Computed values

Formula; Case; Theory; Remark; NQCC C_Q for Ga-71 [MHz]
amorphous InGaZnO4; Ga atom (bonded to 4 O at 1.82 to 2.05 Å), defect-free, quenched sample 2; r2SCAN with semicore states; "such values missed their lab check; a learned potential made the glass"; 30.3